Computed values

| compound | symmetry | case | functional | remark | result |
|---|---|---|---|---|---|
| gas-phase dissociative attachment (e + Ru(CO)(PH3) → PH3 + Ru(CO)⁻) | - | - | ωB97M-V//ωB97X-D3(BJ) | not checked against measurements; unsure, as CCSD(T) disagrees; a ground state's spin is unsure | 0 K thermochemical limit for the reaction 0.31 eV |
| ScRhSi | Pnma | r2SCAN structure, axes b < a < c | HSE06 + Boltzmann transport with a constant mean free path | the same calculation in r2SCAN missed its lab check; the mean Hall coefficient's sign depends on the scattering that is assumed | weak-field ordinary Hall coefficient at 295 K with the magnetic field along the a axis 1.69 ×10⁻¹⁰ m³/C; ordinary Hall coefficient for B ∥ b and ωcτ ≪ 1 at 295 K (RH < 0 for electrons) -1.78 ×10⁻¹⁰ m³/C; weak-field ordinary Hall constant at 295 K for a c-axis field (positive if hole-like) -8.60 ×10⁻¹⁰ m³/C; 295 K ordinary Hall coeff. (low field, avg. over directions, − for electrons, + for holes) -2.89 ×10⁻¹⁰ m³/C |
| bare (110) face of molybdenum | - | reaction MoO2Br2 → MoOBr2* + O*, 1.12 nm² cell | r2SCAN+rVV10 | not checked against measurements | E(adsorbed products) − E(separated reactants) -6.07 eV |
| HNMe2 adsorbed on bare monoclinic HfO2(-111) | - | coverage 0.76 per nm², intact | ωB97M-V//r2SCAN+rVV10 | - | E_slab+ads − E_slab − E_ads,free -1.74 eV |
| Al segregated at the Σ5 (310)[001] symmetric tilt grain boundary in fcc Ir | - | one solute atom per 0.94 nm² | r2SCAN | only its sign was checked against measurements | Rice-Wang ΔW_sep per solute, no solute migration to a better surface site after cleavage (< 0 embrittling) 0.15 eV; solute-induced change in work of separation, without solute migration to a more stable surface site 0.03 J/m2 |
| Cp-covered Ru(10-11) | - | 1.59 nm² cell | rev-vdW-DF2 | not checked against measurements; at best metastable in rev-vdW-DF2; a forced packing, past saturation | adsorbate formation energy averaged over the layer, 5.0 nm⁻², with chemical potentials set by CH4(g) and H2(g) 5.30 eV |
| In-Zn-O in the amorphous phase (In:Zn at. ratio 1:5) | - | O atom (neighbours Zn at 1.89 Å (which has 4 O), Zn at 1.93 Å (4 O), In at 2.09 Å (5 O); 3.3 Å from the defect) at an O vacancy (charge +1; the missing O was bonded to 3 In; nearest metals In at 2.0 Å, In at 2.0 Å, In at 2.2 Å, Zn at 3.2 Å and Zn at 3.2 Å) | LAK on r2SCAN geometries | not checked against measurements; a learned potential made the glass; it may ionize in a larger cell; this form is never the stable one in HSE06 | ¹⁷O isotropic hyperfine coupling constant -36.8 MHz; ¹⁷O hyperfine tensor eigenvalue closest to zero -26.0 MHz; ¹⁷O HFC tensor principal value of intermediate magnitude -26.5 MHz; largest-magnitude principal value of the ¹⁷O hyperfine tensor -57.9 MHz |
| polar orthorhombic (Pca21) HfO2 with Ba on 3.12% of the cation sites and compensating vacancies on 1.56% of the O sites | - | (001) film at -1% biaxial strain, one quasi-random Hf31BaO63 cell | HSE06 on r2SCAN+rVV10 geometries | not checked against measurements | calculated E_gap (counting any defect levels) 5.6 eV |
| pre-reactive complex for gas-phase ligand exchange between PtCl2(CO)2 and SiH3N(CH3)2 to give Pt(N(CH3)2)Cl(CO)2 and SiH3Cl | - | singlet | ωB97X-D3(BJ) | - | platinum–chlorine distance for the bond that the reaction cleaves 2.29 Å; bond order (Mayer) of the Pt–Cl bond broken on going from reactants to products 0.80; silicon–nitrogen distance for the bond that the reaction cleaves 1.72 Å; bond order (Mayer) of the Si–N bond broken on going from reactants to products 1.06; distance between the Pt and N atoms that become bonded in the reaction 3.04 Å; Mayer bond order of the new Pt–N bond made by the reaction 0.00 |
| wurtzite GaN carrying Zn on the cation sublattice at 2.08% site occupancy and O on the anion sublattice at 2.08% site occupancy | - | stress-free, one quasi-random Ga47ZnN47O cell, lowest unconstrained path found for polarization reversal in 48 formula units | PBEsol | not checked against measurements | ferroelectric switching barrier 112.1 meV per formula unit |
| reaction of adsorbed SiF with adsorbed H to form adsorbed HF and adsorbed Si on Si-terminated IrSi(011) (indexed with b < a < c) | - | - | optB88-vdW//rev-vdW-DF2 | not checked against measurements | energy of reaction with all species adsorbed separately 1.46 eV |
| amorphous InGaZnO4 | - | O atom (bonded to 2 In, 1 Ga and 1 Zn; 3.13 Å from the defect) at an O vacancy (charge +2; the missing O was bonded to 2 In and 1 Ga; nearest metals Ga at 2.4 Å, In at 2.5 Å, In at 2.5 Å, Ga at 3.0 Å and Zn at 3.1 Å) | LAK on r2SCAN geometries | such values missed their lab check; a learned potential made the glass | oxygen-17 quadrupolar coupling C_Q -3.33 MHz |